With anisotropic Eliashberg theory in PBEsol, we obtain for Ga4 Li3 (R3m, #160) a Tc obtained by solving the anisotropic Eliashberg equations of 0.2 K.
Calculations on Ga1 Th1 Zn1 (P-6m2, #187) with anisotropic Eliashberg theory in PBEsol yield a Tc obtained by solving the anisotropic Eliashberg equations of 3.2 K.